| Compound | Case | Theory | Remark | Thermochemical threshold at 0 K [eV] |
|---|---|---|---|---|
| electron-impact fragmentation of Si$_2$Br$_6$ gas into the cation SiBr$_3$SiBr$_2$⁺ and the atomic anion Br⁻ | parent molecule: hexabromodisilane | PBE0-D3(BJ)//ωB97X-D3(BJ) | not checked against measurements | 7.84 |
| gas-phase dissociative ionization e⁻ + AlCl(OiPr) → AlCl + OiPr⁺ (rearranged) + 2 e⁻ | - | PBE0-D3(BJ)//ωB97X-D3(BJ) | not checked against measurements | 8.49 |